DFT results

compound  functional  remark  rate per path of descending the step by exchange (25 °C) [s⁻¹]  rate per path of descending the step by exchange (100 °C) [s⁻¹]  rate per path of descending the step by exchange (250 °C) [s⁻¹]  rate per path of descending the step by exchange (400 °C) [s⁻¹]
a single Zr adatom at an A step (with a square microfacet) of Al(111)  transition-state theory on PBEsol with r2SCAN+rVV10's prefactor  the same calculation in r2SCAN+rVV10 missed its lab check on barriers; the adatom is metastable, as it's lower once it enters or rearranges the surface; the prefactor is assumed, and may be tenfold off  1.6e+09  6.8e+09  3.5e+10  8.6e+10